{"compound": "SiH3(NiPr2) adsorbed on bare Ti(0001)", "system": "coverage 0.84 per nm², intact", "method": "r2SCAN+rVV10", "remark": "the slab's magnetism is unchecked; the slab's magnetism is probably much exaggerated; at best metastable, as a reacted form is lower in r2SCAN+rVV10", "shortest nonbonded H···Ti distance between adsorbate H and surface Ti [Å]": 2.67, "largest Si-H bond length change upon adsorption [Å]": -0.011, "largest C-H bond length change upon adsorption [Å]": 0.010}